O5 Si1 V2 (I4₁/amd, tetragonal) by HSE06 hybrid DFT -> computed band gap 2.99 eV
Au1 Ga2 Ti1 (P4/mmm, tetragonal) by r2SCAN meta-GGA -> K0 131 GPa
Ag2AlBO4 (I-4) by r2SCAN for the defects, against the other code's G0W0 band edges -> p-type pinning level above the G0W0 valence band edge 0.30 eV, n-type pinning energy below the G0W0 conduction band minimum 0.74 eV
Ba2 Sn1 Te5 (Pnma, orthorhombic) by HSE06 hybrid DFT (remark: or more) -> maximum effective mass of holes over all directions with the HSE06 hybrid functional 50 m_e
NaNbO₃ (phase Q), (010)-oriented surface by r2SCAN+rVV10 -> specific surface energy 1.10 J/m2
O2 Sb3 Se3 (I4/mmm, tetragonal) by r2SCAN+rVV10 -> formation energy from the elements -0.63 eV per atom
Ba2Sc2O5 (Pbam), (100) surface by r2SCAN+rVV10 -> specific surface energy 1.12 J/m2
Gd1 O6 Rh1 Sr3 (R3̄c, rhombohedral) by HSE06 hybrid DFT -> computed smallest direct gap 4.03 eV, computed SOC-corrected band gap 3.90 eV
AuZnGa (F-43m), (110) surface by r2SCAN meta-GGA -> workfunction 4.43 eV
C1 N1 Zr4(110) slab (Imma, orthorhombic) by r2SCAN meta-GGA -> specific surface energy 1.71 J/m2
spinel ZnGa₂O₄ by an optimally tuned hybrid (PBE-based, with a spin-orbit correction) -> offset of the lowest direct gap above the band gap, calculated with the optimally tuned hybrid 0.19 eV
Al1 Ga1 Mg1 O4 (Imma, orthorhombic) by r2SCAN meta-GGA -> formation energy from the elements -2.82 eV per atom
NiSiO3 (C2/c) by r2SCAN+U (remark: or more) -> electron effective mass in the lightest direction 50.00 m_e, largest principal value of the conduction-band effective mass tensor 50 m_e, mh* along the heaviest direction 50 m_e
S1 Sb3 Te2 (P3̄m1, trigonal) by HSE06+D3 -> calculated density 6.52 g/cm^3, signed distance to the hull of all other phases (positive above) 14 meV/atom
Au1 Bi3 O6 (P2/m, monoclinic) by r2SCAN meta-GGA -> calculated density 9.87 g/cm^3, signed distance to the hull of all other phases (positive above) 24 meV/atom, cohesive energy of the solid 3.75 eV per atom
Ta8Ir (R-3), (01-12) surface by r2SCAN meta-GGA -> workfunction 4.03 eV
Bi4 S1 Te5 (R3̄m, rhombohedral) by HSE06 with spin-orbit coupling -> offset of the lowest direct bandgap above the fundamental bandgap (HSE06 hybrid functional with spin–orbit interaction) 0.00 eV, HSE06 energy gap without minus with spin-orbit interaction 0.52 eV
CaNb4O6 (P4/mmm) by HSE06 hybrid DFT -> average volume per atom 12.5 Å³/atom
Ba1 O5 Pd1 Pr2(111) slab (P4/mbm, tetragonal) by r2SCAN meta-GGA (remark: may be polar) -> specific surface energy 1.44 J/m2
Bi25 Fe1 O39 (P1, triclinic) by r2SCAN+U -> K0 49 GPa
C16 Pt1 Si15 (Cm, monoclinic) by r2SCAN meta-GGA -> K0 224 GPa
Zn4Te3Se (P-43m), interstitial N by r2SCAN+rVV10 -> binding energy of a single interstitial N atom -3.16 eV, ΔV on adding one N atom 9.3 Å^3, N-induced change in net cell magnetic moment (one atom added) 1 μ_B
Ba2 Mn1 O6 Ru1(100) slab (C2/m, monoclinic) by r2SCAN meta-GGA -> specific surface energy 0.95 J/m2
KMgAsO4 (Pc), no spin by r2SCAN meta-GGA -> computed band gap 4.52 eV
LuMnSn2 (P21/m) by r2SCAN meta-GGA -> formation energy from the elements -0.22 eV per atom
Ag5 Cd1 Mg2 (C2/m, monoclinic) by r2SCAN+rVV10 -> K0 89 GPa
Ag1 Ga1 Mg2 S4 (I4̄2m, tetragonal) by r2SCAN+rVV10 -> average volume per atom 21.8 Å³/atom
Al2 Co3 Fe1 (P4/mmm, tetragonal) by r2SCAN meta-GGA -> K0 189 GPa
CaPtSb (F-43m) by r2SCAN+rVV10 -> formation energy from the elements -0.94 eV per atom
Fe5 Nd3 O12 (Ia3̄d, cubic) by r2SCAN+U (on a learned potential's structures, which DFT didn't relax again where its forces were small, with any size correction from that potential's own relaxations) -> diffusion barrier of interstitial hydrogen along the most favourable path 0.496 eV
In7 Sb1 Se20(010) slab (Cm, monoclinic) by r2SCAN+rVV10 -> specific surface energy 0.47 J/m2
Ca3Ni2O7 (Cmc21) by r2SCAN+U -> computed band gap 0.00 eV